Simulation summary

At the r2SCAN+rVV10//rev-vdW-DF2 level, NH$_{3}$* + Br* → NH$_{2}$* + HBr* on Mo/Si-terminated tetragonal MoSi$_{2}$(110) (remark: not checked against measurements) shows a ΔE$_{rxn}$ (species adsorbed separately) of 1.38 eV. According to rev-vdW-DF2, CH$_{2}$C(O)CHCO* + O* → CHC(O)CHCO* + OH* on Rh(100) (remark: not checked against measurements) has a ΔE$_{rxn}$ (species adsorbed separately) of 0.35 eV. According to rev-vdW-DF2, the reaction Al(EtCp)Cl2* → Al(EtCp)Cl* + Cl* on Al-terminated Ni2Al3(10-11) (remark: this method puts whole depositions too far uphill) has a ΔE$_{rxn}$ (species adsorbed separately) of -0.13 eV. At the r2SCAN+rVV10//rev-vdW-DF2 level, the reaction H$_{2}$* → 2 H* on Al/Ni-terminated NiAl(110) precovered with 14.9 H per nm² (0.94 nm² cell) (remark: not checked against measurements; the layer rearranges into a higher form than its reference, and a lower one may exist) shows a ΔE$_{rxn}$ (species adsorbed separately) of -0.34 eV. According to rev-vdW-DF2//r2SCAN+rVV10, the reaction O-GaEt2* + NH2 → O-GaEt(CH2CH2)* + NH3 (hydrogen abstraction by a radical; following O-H* + GaEt3 → O-GaEt2* + C2H6; the grafted Ga is bonded to one O and one OH of the surface) on low-cristobalite SiO$_{2}$(101) carrying 4.9 single (Q³) SiOH groups per 100 Å² (1.63 nm² cell) (remark: not checked against measurements) has an E$_{rxn}$ (non-interacting reactants to non-interacting products) of -0.61 eV, a ΔE$_{rxn}$ from separated reactants to products still adsorbed on the surface of -1.28 eV and a desorption energy E$_{des}$ of the gaseous product of 0.67 eV. According to rev-vdW-DF2 on r2SCAN+rVV10 geometries, the reaction Al-O + H2O → Al-OH + H-O of one molecule with one Al-O bond in amorphous phase of LaAlO$_{3}$ (mean over 3 typical bonds) (remark: the same calculation in r2SCAN+rVV10 missed its lab check on reaction energies; a learned potential made the glass; the search is unsure in glasses with a metal; many such bonds gave no path; at some sites the attacked bond doesn't fully break) has a product-state energy with the free molecule plus empty glass as the zero of energy (negative = more stable) of 0.43 eV. According to rev-vdW-DF2, the reaction (Cp)* → cyclo[CCHCHCHCH]* + H* on Si/Ti-terminated C54-TiSi2(131) (axes a < b < c) (remark: not checked against measurements) has a ΔE$_{rxn}$ (species adsorbed separately) of 0.13 eV. At the r2SCAN+rVV10//rev-vdW-DF2 level, the reaction CH3CCCHCCHCH* → CHCHCCHC* + CH3C* on Co/Si-terminated CoSi2(110) (remark: not checked against measurements) shows a ΔE$_{rxn}$ (species adsorbed separately) of -0.14 eV. According to rev-vdW-DF2, CF* → C* + F* on N-precovered Ru(0001) (5.9 N atoms/nm²) (1.02 nm² cell) (remark: not checked against measurements) has a ΔE$_{rxn}$ (species adsorbed separately) of 0.46 eV. According to HSE06-D3(BJ)//r2SCAN+rVV10 with a ωB97M-V cluster correction, the etch step (*Ge)SiH3 → *GeH + SiH2(g) (SiH2 leaving) on Ge(111), with one H on each top Ge atom (1.25 nm² cell) (remark: r2SCAN+rVV10 missed its lab check on desorption) has a ΔE$_{rxn}$ (to separated products) of 2.90 eV. According to RPBE//rev-vdW-DF2, the elementary step cyclo[CH$_{2}$CH$_{2}$CH$_{2}$CH$_{2}$CH$_{2}$CH$_{2}$CH$_{2}$CH$_{2}$]* → cyclo[CH$_{2}$CH$_{2}$CH$_{2}$CH$_{2}$CH$_{2}$CH$_{2}$CH$_{2}$CH]* + H* on the Pt(111) surface (remark: not checked against measurements) has a ΔE$_{rxn}$ (species adsorbed separately) of 0.10 eV. At the r2SCAN+rVV10//rev-vdW-DF2 level, Si$_{3}$H$_{8}$(ad) → SiH$_{3}$SiHSiH$_{3}$(ad) + H(ad) on Ni/Si-terminated NiSi(111) precovered with 6.9 × 10¹⁴ Cl atoms/cm² (1.16 nm² cell) (remark: not checked against measurements; an adsorbed state may be short-lived; the layer rearranges into a higher form than its reference, and a lower one may exist) shows a ΔE$_{rxn}$ (species adsorbed separately) of -0.19 eV. At the optB88-vdW//rev-vdW-DF2 level, the reaction Ti(CH3CH(CH2)O)* → Ti* + CH3CH(CH2)O* on Si/Ti-terminated Ti5Si3(0001) (remark: this method puts whole depositions too far uphill; the program warned about an electronic state) shows a ΔE$_{rxn}$ (species adsorbed separately) of 0.43 eV. At the RPBE//rev-vdW-DF2 level, Ir(CH$_{2}$CHCH$_{2}$)(CO)$_{3}$* + O* → Ir(CH$_{2}$CHCH$_{2}$)(CO)$_{2}$* + CO$_{2}$* on Ir(100) (remark: this method puts whole depositions too far uphill) shows a ΔE$_{rxn}$ (species adsorbed separately) of 0.55 eV. At the optB88-vdW//rev-vdW-DF2 level, SiH$_{2}$I$_{2}$* → SiHI$_{2}$* + H* on Co/Si-terminated CoSi(100) with 3.4 preadsorbed CH$_{2}$CHCH$_{2}$ per nm² (1.17 nm² cell) (remark: not checked against measurements; the layer rearranges into a higher form than its reference, and a lower one may exist; it may split as it lands) shows a ΔE$_{rxn}$ (species adsorbed separately) of -0.12 eV. According to r2SCAN+rVV10, the reaction O-H* + O-Ti(OiPr)3* → (O)2Ti(OiPr)2* + iPrOH (later ligand exchange; following O-H* + Ti(OiPr)4 → O-Ti(OiPr)3* + iPrOH; the grafted Ti is bonded to two O of the surface) on hydroxylated monoclinic HfO$_{2}$($\bar{1}$11) with 2.3 terminal and 2.3 bridging OH/nm² (1.31 nm² cell) (remark: not checked against measurements) has a ΔE$_{rxn}$ (separated products) of 2.89 eV, a reaction energy to the separated products at the best site found of 2.55 eV, a surface reaction energy excluding product desorption of 1.41 eV and an E$_{des}$ of the gaseous product of 1.48 eV. At the RPBE//rev-vdW-DF2 level, the AlHBr$_{2}$* → AlBr$_{2}$* + H* step on Al-terminated D0₂₃-ZrAl$_{3}$(110) (remark: this method puts whole depositions too far uphill) shows a ΔE$_{rxn}$ (species adsorbed separately) of 0.12 eV. According to RPBE//rev-vdW-DF2, the surface reaction RuH(PF$_{3}$)$_{2}$_ads → Ru(PF$_{3}$)$_{2}$_ads + H_ads on RuAl(110), Al/Ru termination (remark: this method puts whole depositions too far uphill; a pose with a barely broken bond is lower) has a ΔE$_{rxn}$ (species adsorbed separately) of -0.36 eV. According to RPBE//r2SCAN+rVV10, the reaction GeCl3* + H* → GeCl2* + HCl(g) (elimination from an adsorbed fragment; the group's Cl leaves with the other site's H) at the two atoms of one dimer (Si-GeCl3 and Si-H) on Si(001) 2x1 (rest of the surface covered with H) (2.36 nm² cell) (remark: not checked against measurements) has a reaction energy to the separated products, at the best site found of 1.47 eV. At the rev-vdW-DF2 on r2SCAN+rVV10 geometries level, the reaction Si-CH3 + H2S → Si-SH + CH4 of one molecule with one Si-CH3 bond in porous organosilicate glass (SiCOH) with two methyl groups to three Si (modelled as Si27C18O45H54) (at one 1.84 Å bond picked as typical, with the attacked Si bonded to O at 1.62, O at 1.62, O at 1.64 and C at 1.84 Å, and the leaving C to H at 1.09, H at 1.09, H at 1.10 and Si at 1.84 Å at angles of 111°, 111° and 111° to the bond) (remark: the same calculation in r2SCAN+rVV10 missed its lab check on reaction energies; the glass is a bond-switching model) shows an energy change on reaction (starting from the free gas and the empty glass, by-product lost to the gas phase, negative if energetically favoured) of -0.62 eV. At the RPBE//r2SCAN+rVV10 level, the reaction Si2H6(g) → SiH3* + SiH3* (dissociative adsorption; SiH3 goes to the P atom and SiH3 to the In atom) at the two atoms of one dimer (bare In and bare P) on clean InP(001)-(2×4) in the mixed-dimer model (2.77 nm² cell) (remark: not checked against measurements; the path's product lies well above the lowest) shows a reaction energy ΔE, separated reactants → product of 0.48 eV. According to r2SCAN+rVV10//rev-vdW-DF2, the reaction Al(Me-amd)I2* → Al(Me-amd)I* + I* on Al/Cu-terminated θ-CuAl2(101) (Me-amd: N,N'-dimethylacetamidinate) (remark: this method puts whole depositions too far uphill) has a ΔE$_{rxn}$ (species adsorbed separately) of -0.30 eV. According to RPBE//r2SCAN+rVV10, the etch step (*N)(*O)2SiF + HF(g) → (*O)2SiF2 + *NH (HF breaking the Si-N back bond) on NH$_{2}$/OH/NH-terminated a-Si$_{2}$N$_{2}$O (1.7, 3.4 and 3.4 groups/nm², respectively) (at the Si that starts bonded to F at 1.59, O at 1.62, O at 1.62 and N at 1.70 Å, whose 1.70 Å bond breaks, 1.18 nm² cell) (remark: not checked against measurements; its edge-sharing tetrahedra may be unusually reactive; one patch of a glass that a learned potential made; one site of one small amorphous model; the surface is metastable, as it has a lower form) has a ΔE (separated reactants → product) of 0.32 eV. At the r2SCAN+rVV10 level, the reaction SiH3(NiPr2) → SiH3* + NiPr2* (dissociative adsorption) on TiN(100) surface without adsorbates (1.16 nm² cell) (remark: not checked against measurements) shows a reaction energy relative to the separated reactants, product at the best site found of -1.30 eV. According to r2SCAN+rVV10, the ligand transfer F* + AlCl(CH3)2 → Cl* + AlF(CH3)2, which hands Cl to a top Ga atom (originally bonded to 5 F; already with 2 Cl in place of as many F) on GaF3(01-12) at its fivefold site (2.01 nm² cell) (remark: not checked against measurements; other bonds change too; the ligand ends on another atom) has an energy of the separated products relative to the separated reactants of -0.50 eV. At the ωB97M-V//r2SCAN+rVV10 level, the reaction C2H5* + H* → C2H6(g) (recombinative desorption) at a threefold atom at the trench's edge and the dimer atom that it bears (Ga-C2H5 and As-H) on β2 phase of the otherwise clean GaAs(001)-(2×4) surface (2.55 nm² cell) (remark: not checked against measurements; the surface rearranged as it relaxed) shows a ΔE$_{rxn}$ (separated products) of 0.20 eV, a surface reaction energy excluding product desorption of -0.17 eV and an E$_{des}$ of the gaseous product of 0.37 eV. According to r2SCAN+rVV10//rev-vdW-DF2, SiH$_{3}$CH$_{3}$* → CH$_{3}$* + SiH$_{3}$* on Br-precovered, Si-terminated Mo$_{3}$Si(110) (7.4 Br/nm²) (1.35 nm² cell) (remark: not checked against measurements; the layer rearranges into a higher form than its reference, and a lower one may exist; an adsorbed state may be short-lived) has a ΔE$_{rxn}$ (species adsorbed separately) of 1.16 eV. According to optB88-vdW//rev-vdW-DF2, conversion of the ring species cyclo[C(CH$_{3}$)CH$_{2}$CH$_{2}$CH$_{2}$CH]* to cyclo[C(CH$_{3}$)CH$_{2}$CH$_{2}$CHCH]* with release of H* onto Hf/N-terminated HfN(100) (remark: not checked against measurements) has a ΔE$_{rxn}$ (species adsorbed separately) of -0.25 eV. At the r2SCAN+rVV10 level, the etch step ClF3(g) → ClF2 (on 2 N) + F (on 1 Si), with the surface's N-Si and N-Si parted (ClF3 breaking its Cl-F bond) on clean (10$\bar{1}$0)-oriented β-Si$_{3}$N$_{4}$ surface (1.32 nm² cell) (remark: not checked against measurements) shows a ΔE (separated reactants → product) of -5.61 eV. At the rev-vdW-DF2 level, the reaction H2* → 2 H* on Al-terminated Al3Ti(110) precovered with 3.6 N(CH3)2 per nm² (1.4 nm² cell) (remark: not checked against measurements) shows a ΔE$_{rxn}$ (species adsorbed separately) of -0.71 eV. According to r2SCAN+rVV10, the reaction Me* + H* → CH4 (ligand's removal by adsorbed hydrogen; following CH4 → Me* + H*) on clean Ta(110) (1.23 nm² cell) (remark: not checked against measurements) has a ΔE$_{rxn}$ (separated products) of 1.72 eV, a surface reaction energy excluding product desorption of 1.60 eV and an E$_{des}$ of the gaseous product of 0.12 eV. According to PBE0-D3(BJ) on r2SCAN+rVV10 geometries, the reaction Ge-O + HBr → Ge-Br + H-O of one molecule with one Ge-O bond in amorphous phase of GeO$_{2}$ (at one 1.74 Å bond picked as typical, with the attacked Ge bonded to 4 O, and the leaving O to 2 Ge at an angle of 127° to the bond) (remark: the same calculation in r2SCAN+rVV10 missed its lab check on reaction energies; a learned potential made the glass; the attacked bond doesn't fully break) has a product-state energy with the free molecule plus empty glass as the zero of energy (negative = more stable) of 0.39 eV.